First-principles data

Zr₂GeSiO₈ in I4̄, under biaxial strain of -2% in the (001) plane
functional: DFT-PBEsol
volume per atom: 10 Å³/atom